- initially adsorbate-free β-Si3N4(0001) surface in a rearranged configuration, carrying adsorbed H at 4.0/nm², reaction 1/2 H2(g) → H(surface), simulation cell with a 1.50 nm² cross-section parallel to the surface: rev-vdW-DF2//r2SCAN+rVV10 (remark: not checked against measurements; its edge-sharing tetrahedra may be unusually reactive) mean energy of reaction for building up this coverage from zero -1.33 eV, ΔE_r averaged over the coverage interval starting at 2.7 nm⁻² and ending at this coverage -1.33 eV
- (-111)-oriented monoclinic HfO2 after surface hydroxylation (2.3 × 10¹⁴ terminal and 2.3 × 10¹⁴ bridging OH groups/cm²), C atom (in C6H14O3V; bonded to H, O and 2 C; one of 2 alike) of the adsorbed product of the step O-H* + VO(OiPr)3 → O-VO(OiPr)2* + iPrOH, 0.76 nm⁻² coverage: r2SCAN+rVV10 (remark: the product may have lower forms) d_C-H 1.09 Å, d_C-O 1.46 Å, C-C bond distance 1.51 Å, height above the topmost non-hydrogen atom of the adsorbate-free surface 1.4 Å